Task: estimate the r2SCAN+rVV10 result for the band of the Si-N stretch of NH2 bonded to Si (mixed with the motion of the slab's own bonds; one mode per cell) at the reacting site before the step N-H* + SiH3(NiPr2) → N-SiH3* + HNiPr2 on β-Si3N4(0001) surface terminated with 6.0 NH2 and 6.0 NH per nm² (1.5 nm² surface cell).
Answer: mean length of the stretching bonds 1.728 Å, Cartesian force constant between the bond's two atoms (along the bond) 20.2 eV/Å² and share of the named motion in the band 67 %

Q: What does r2SCAN+rVV10 give for Pca2₁ ZrO2 with Y on 12.5% and Nb on 12.5% of the cation sites (zero stress, single Zr24Y4Nb4O64 SQS, lowest-energy unconstrained switching path found, 32 f.u. reversed) (remark: not checked against measurements)?
A: The switching barrier is 13.7 meV per formula unit.

Task: estimate the r2SCAN+rVV10//rev-vdW-DF2 result for Al(C2H5)2* + TiF4* -> Al(C2H5)2F* + TiF3* on Al-terminated Al3Ti (110) (remark: this method puts whole depositions too far uphill; may include the slab's own magnetism).
Answer: reaction energy (each species adsorbed separately) 0.51 eV

Q: What does rev-vdW-DF2 give for the CH3N(C)CH* fragmentation step giving CH3NC* + CH* on an Rh(111) slab (remark: this method missed its lab check)?
A: The activation barrier from the adsorbed reactant is 0.55 eV.

Q: What does r2SCAN molecular dynamics give for the recoil ejection of Br from the surface of clean Mo(110) surface after addition of 4.8 Br/nm² (T = 0 K, cell area A = 0.84 nm², outward recoil ⊥ surface, outermost Br bound to 3 substrate Mo atoms) (remark: this method missed its lab check on differences between elements' cohesive energies; the fragment may still share charge with the slab where its flight was stopped; from the kinematics of one elastic head-on hit from behind, so not a sputtering threshold)?
A: The minimum He ion energy to give the threshold recoil is 23.3 eV, the minimum Ne ion energy to give the threshold recoil is 6.57 eV, the minimum Ar ion energy to give the threshold recoil is 4.76 eV, the minimum Kr ion energy to give the threshold recoil is 4.23 eV, the minimum Xe ion energy to give the threshold recoil is 4.50 eV and the minimum electron energy to give the threshold recoil is 136 keV.

Task: estimate the transition-state theory on rev-vdW-DF2//r2SCAN+rVV10 result for the reaction MoCl5 → MoCl4* + Cl* at a full inhibitor layer of acetylacetone (enol) (bound by Hacac + OH* → C5H7O2* + H2O; 3.1 per nm²) on amorphous Ta2O5 with 4.7×10¹⁴ OH/cm² (1.27 nm² surface unit cell, gas-phase pressure of 10 Pa) (remark: not checked against measurements; a product has no bond to the surface, and might desorb; a surface atom is drawn up, over an unknown barrier; from a constrained structure, not a true saddle; one patch of a glass that a learned potential made; other bonds change too; the product can fall back, so it assumes a further step that takes 1 s; the slab has a lower form; with estimated vibrations).
Answer: log10 of the net rate per site in s⁻¹, ignoring competing reactions (250 °C) 1.8, log10 of the net rate per site in s⁻¹, ignoring competing reactions (400 °C) 1.4 and log10 of the net rate per site in s⁻¹, ignoring competing reactions (550 °C) -0.1

Task: estimate the transition-state theory on PBEsol result for one adsorbed Cu atom at a step along the close-packed direction of Cu(100) with an alternating Cu–Ta edge (remark: the same calculation in r2SCAN+rVV10 missed its lab check on barriers; the added element's arrangement is assumed).
Answer: rate per path of descending the step by a hop (25 °C) 15 s⁻¹, rate per path of descending the step by a hop (100 °C) 2900 s⁻¹, rate per path of descending the step by a hop (250 °C) 1.2e+06 s⁻¹ and rate per path of descending the step by a hop (400 °C) 3.4e+07 s⁻¹

Task: estimate the r2SCAN+rVV10 result for the reaction MoOF4 → MoOF3* + F* on amorphous HfO2 with 6.7×10¹⁴ OH/cm² (surface cell area 1.19 nm²) (remark: one patch of a glass that a learned potential made; other bonds change too).
Answer: length of the new Mo-O bond in the product 1.81 Å and length of the new F-Hf bond in the product 2.10 Å

Task: estimate the HSE result for a F substitutional on C in 4H-SiC (4H polytype, charge +2, spin 1/2, on the quasi-cubic site of C, about Cs symmetry, nucleus: Si with 3 C at 1.82 to 1.84 Å, with the most spin, mean of 2 alike) (remark: this charge is never the stable one).
Answer: net spin on the atom (in its Voronoi cell) 0.227 electrons, net s spin on the atom (in its PAW sphere) 0.013 electrons, net p spin on the atom (in its PAW sphere) 0.094 electrons and net d spin on the atom (in its PAW sphere) 0.002 electrons

Q: What does r²SCAN give for TiN (space group Fm-3m) ((111) equi-biaxial tensile straining with free Poisson relaxation perpendicular to the plane)?
A: The strain normal to the plane (at 0.8% biaxial strain) is -0.5 %, the strain normal to the plane (at 2% biaxial strain) is -1.3 %, the strain normal to the plane (at 4% biaxial strain) is -2.5 %, the strain normal to the plane (at 6% biaxial strain) is -3.7 % and the strain normal to the plane (at 8% biaxial strain) is -4.8 %.

Task: estimate the harmonic transition-state theory on rev-vdW-DF2 result for SiHI(a) → SiH(a) + I(a) on the Si-terminated (112) face of the tetragonal polymorph of WSi2 (remark: this method missed its lab check on barriers; no saddle was found on the path).
Answer: log10 of the forward rate constant in s⁻¹ (200 °C) 12.1, log10 of the forward rate constant in s⁻¹ (300 °C) 12.4, log10 of the forward rate constant in s⁻¹ (400 °C) 12.6 and log10 of the backward rate constant in s⁻¹ (300 °C, per site at unit coverages) 9.6

Task: estimate the HSE06 on r2SCAN geometries result for a Zn atom (bonded to 4 O; 2.67 Å from the defect) at interstitial H (charge +1; as a hydroxyl; nearest metals In at 2.5 Å, Zn at 2.5 Å, Zn at 2.7 Å, Zn at 2.7 Å and In at 2.7 Å) in amorphous InGaZnO4 (cooled at 270 K/ps) (remark: such values missed their lab check; a learned potential made the glass).
Answer: quadrupole coupling C_Q of ⁶⁷Zn 26.0 MHz

Task: estimate the GGA-PBEsol result for antipolar orthorhombic (Pbca) HfO2 with Se on 6.25% of the anion sites (fully relaxed Hf32O60Se4 supercell) (remark: not checked against measurements).
Answer: energy relative to the polar Pca21 phase -18.8 meV per formula unit

Q: What does HSE06 on r2SCAN geometries give for an O atom (bonded to 4 In; 3.17 Å from the defect) at interstitial H (charge +1; as a hydroxyl; nearest metals In at 2.6 Å, In at 2.7 Å, Zn at 2.9 Å, In at 3.2 Å and In at 3.3 Å) in amorphous In-Ga-Zn oxide (In:Ga:Zn = 4:2:3) (remark: such values missed their lab check; a learned potential made the glass)?
A: The quadrupole coupling C_Q of ¹⁷O is 2.57 MHz.

Task: estimate the RPBE at r2SCAN's lattice result for C on Si's site next to Sn on Si's site in α-quartz SiO2 (space group P3221) (charge 0, C1 symmetry, local vibrational mode: the 3rd highest of 5, in a phonon gap) (remark: its lab check passed, but had no case like this; the structure may be metastable in r2SCAN).
Answer: harmonic wavenumber 941 cm-1

Q: What does PBE0-D3(BJ)//ωB97X-D3(BJ) give for the gas-phase dissociative electron attachment e⁻ + C5F12 → n-C3F7 + C2F5⁻ (parent molecule: perfluoropentane) (remark: not checked against measurements)?
A: The thermochemical threshold energy at 0 K is 1.72 eV.

Q: What does rev-vdW-DF2 give for the CHCCHC(C)CHC* fragmentation step giving CCHC(C)CHC* + CH* on an Ru(10-11) slab?
A: The C-C distance in the transition state (breaking bond) is 1.78 Å, the magnitude of the transition state's imaginary frequency (rigid slab) is 427 cm-1, the net Bader charge on the adsorbate in the transition state is -1.92 e and the zero-point correction to the forward barrier is -0.04 eV.

Task: estimate the r2SCAN+rVV10 result for the reaction Si-C + H2O → Si-OH + H-C of one molecule with one Si-C bond in amorphous hydrogenated silicon carbonitride (a-SiCN:H) containing 21 at.% hydrogen (Si46N32C26H28 model) (at one 1.92 Å bond picked as typical, with the attacked Si bonded to 1 H, 1 N and 2 C, and the leaving C to 4 Si at angles of 97°, 111° and 119° to the bond, with the molecule beside it, before it reacts) (remark: the glass is a bond-switching model).
Answer: Bader charge of the attacked Si 2.89 e, Bader charge of the leaving C -2.65 e, Bader charge of the molecule's O -1.40 e and Bader charge of the transferred H 0.65 e

Task: estimate the r2SCAN+rVV10 result for Bi adatom on a free-standing 1H-WSe2 monolayer with a nearest-neighbour Se divacancy in the top layer (remark: this method missed its lab check).
Answer: binding energy (at its deepest site, against the free atom, positive if bound) 2.95 eV, energy relative to the free atom (at the transition state for passing through) 3.73 eV, energy relative to bulk Bi (at its deepest site) -0.40 eV, energy relative to bulk Bi (at the transition state for passing through) 6.28 eV, energy relative to an adatom on the pristine sheet (at its deepest site) -2.66 eV and energy relative to an adatom on the pristine sheet (at the transition state for passing through) 4.02 eV

Task: estimate the r²SCAN result for 4H-SiC (P63mc) at a substitutional N doping level of 7.6×10²⁰/cm³ (1.56% of C lattice sites) (periodic array of neutral dopants, site beside 4 Si (quasi-cubic), at the undoped r2SCAN lattice, site symmetry 3m) (remark: not checked against measurements; another form is close in energy, and other methods may prefer it).
Answer: change from spin-orbit coupling in the Fermi level's depth in the band (undoped host with as many electrons in rigid bands) 0.000 eV

Q: What does HSE06 on r2SCAN+rVV10 geometries give for Y-substituted wurtzite Al0.75Sc0.25N (12.5% cation-site substitution) (zero stress, single Al30Sc12Y6N48 SQS, homogeneous polarization switching via the nonpolar h-BN-like phase)?
A: The calculated band gap (at the transition state) is 2.74 eV.

Q: What does LAK on r2SCAN geometries give for an O atom (bonded to 2 In and 2 Zn at 2.05 to 2.18 Å) in amorphous oxide of In and Zn in the atomic ratio 1:3 (pristine structure from quench run 1) (remark: such values missed their lab check; a learned potential made the glass)?
A: The quadrupole coupling C_Q of ¹⁷O is -1.91 MHz.

Task: estimate the PBEsol (partly with r2SCAN force constants) + T-matrix and Boltzmann transport result for interstitial Si in zinc-blende GaAs (space group F-43m) (charge +2, no free-carrier scattering) (remark: the same calculation in r2SCAN missed its lab check on dopants that give free carriers; the defect's scattering is probably a little low; from a small supercell, whose images affect the defect strongly).
Answer: threshold defect concentration (lowering the lattice thermal conductivity at 300 K by 10%) 1.6e+19 cm⁻³ and threshold defect concentration (lowering the lattice thermal conductivity at 300 K by 50%) 3e+20 cm⁻³

Q: What does B2GP-PLYP-D3(BJ)//ωB97X-D3(BJ) give for electron-impact cracking of C2H3F gas to C2H3⁺ + F + 2e⁻ (parent molecule: fluoroethylene) (remark: this method's mean absolute error is over its lab check's limit)?
A: The thermochemical threshold energy at 0 K is 13.83 eV.

Task: estimate the r2SCAN ΔSCF result for the O atom (of those within 4 Å) whose 1s level changes most at an O vacancy holding one H (charge -1; with two electrons trapped on metals) in amorphous indium gallium zinc oxide with an atomic ratio of In:Ga:Zn = 1:2:1 (remark: not checked against measurements; a learned potential made the glass; without the cell's charged background, about 0.2 eV higher per unit of positive charge; some sites may ionize in a larger cell; some sites aren't minima in HSE06; some sites include a lasting rearrangement of the glass; most sites are probably less stable than at charge +1).
Answer: core-level O 1s binding-energy shift (relative to its element's mean in the defect-free film, mean over 12 sites) -0.28 eV, core-level O 1s binding-energy shift (relative to its element's mean in the defect-free film, lowest of 12 sites) -0.95 eV and core-level O 1s binding-energy shift (relative to its element's mean in the defect-free film, highest of 12 sites) 0.31 eV

Task: estimate the r2SCAN-D4//ωB97X-D3(BJ) result for dissociative electron capture by gaseous SOF2 to give SOF⁻ and atomic fluorine (remark: not checked against measurements).
Answer: thermochemical threshold energy at 0 K 2.80 eV

Q: What does r²SCAN give for an O atom (bonded to 4 Zn; 3.22 Å from the defect) at interstitial H (charge +1; as a hydroxyl; nearest metals Zn at 2.2 Å, Zn at 2.5 Å, Zn at 2.5 Å, In at 2.7 Å and Zn at 3.1 Å) in amorphous indium gallium zinc oxide with an atomic ratio of In:Ga:Zn = 1:1:2 (remark: such values missed their lab check; a learned potential made the glass)?
A: The quadrupole coupling C_Q of ¹⁷O is -2.47 MHz and the field-gradient asymmetry η is 0.48.

Task: estimate the r2SCAN+rVV10 result for a self-supporting (101)-cut sheet of tetragonal anatase (I41/amd) TiO2 made up of 6 layers of cations (pristine surface) (remark: not checked against measurements; the k-mesh can miss a band edge).
Answer: ionisation energy (mean of both faces) 7.70 eV, electron affinity (mean of both faces) 5.09 eV and calculated band gap (counting any surface states) 2.60 eV

Task: estimate the DD-PBE0 on r2SCAN+rVV10 geometries result for anatase-type TiO2 containing 1 oxygen vacancy and 1 Ti-site Sr for every 12 formula units (most stable configuration found, fully relaxed cell, P1 symmetry) (remark: not checked against measurements; the anatase cell is partly reconstructed).
Answer: calculated band gap 4.23 eV

Task: estimate the optB88-vdW//rev-vdW-DF2 result for Co(0001) with adsorbed CH3CN (remark: the same calculation in rev-vdW-DF2 missed its lab check).
Answer: adsorption energy (negative if bound) -1.65 eV and formation energy (against CH4(g), NH3(g) and H2(g)) 1.65 eV

Q: What does r²SCAN give for Pd on Zr's site in ZrO2 (space group Pca21) (remark: this charge state isn't settled)?
A: The distance from the Pd atom to its nearest neighbour, O (charge -2) is 2.01 Å and the displacement of the Pd atom from the lattice site (charge -2) is 0.32 Å.

Q: What does ωB97M-V//ωB97X-D3(BJ) give for gaseous SiH(PMe3) (name: hydrido(trimethylphosphine)silicon) (remark: not checked against measurements)?
A: The adiabatic ionization energy is 6.10 eV.